Calculated properties

## cubic Laves phase Ni2La
DFT-r2SCAN results
remark: without LO-TO splitting
highest-frequency Γ mode without LO–TO splitting: 215 cm^-1

## B2 IrAl [Pm-3m], at 8 GPa
DFT-PBEsol results
remark: without LO-TO splitting
highest-frequency Γ mode without LO–TO splitting: 313 cm^-1

## Zn8Si [I4/mmm]
PET-OMAD-S (machine-learned potential) results
remark: without LO-TO splitting
highest-frequency Γ mode without LO–TO splitting: 204 cm^-1

## trigonal SnFe5 [P-3m1, trigonal]
PET-OMat-S (machine-learned potential) results
remark: without LO-TO splitting
highest-frequency Γ mode without LO–TO splitting: 283 cm^-1